First-principles data

| formula | symmetry | case | theory | lowest zone-center optical phonon frequency (negative if imaginary) [1/cm] |
|---|---|---|---|---|
| ZrSnSi$_{2}$O$_{8}$ | Immm | - | SevenNet-0 (machine-learned potential) | 63.83 |
| HfSiCN | R3m | - | PET-OMat-S (machine-learned potential) | 32.60 |
| In$_{2}$BiSbTe$_{4}$ | C2/m | - | DFT-PBEsol | 48.45 |
| Hf$_{2}$ZrS$_{2}$Se$_{4}$ | - | isolated sheet, uniaxially strained in-plane by +1.5%, normal to a shortest lattice vector | DFT-PBEsol | 49.99 |
| 2H delafossite AgInO$_{2}$ | - | (0001)-plane biaxial strain: -1% | DFT-PBE | 29.69 |
| α-Rh$_{2}$O$_{3}$ | - | (0001)-plane biaxial strain: +3% | DFT-PBE | 184.0 |
| Sc$_{5}$InN$_{6}$ | P$\bar{3}$m1 | - | MACE-MPA-0 (machine-learned potential) | 82.52 |
| InGaSe$_{2}$ | - | isolated sheet | WC | 43.50 |
| SnAl$_{2}$HfO$_{6}$ | P4/mmm | - | MACE-MPA-0+D3(BJ) (machine-learned potential) | -172.9 |
| Ge$_{2}$SSe | Pmn2$_{1}$ | - | rev-vdW-DF2 | 35.44 |
| Pb$_{3}$SSe$_{2}$ | P$\bar{3}$m1 | - | DFT (LDA) | 39.98 |
| C15 CaPt$_{2}$ | - | - | DFT-PBE | 68.08 |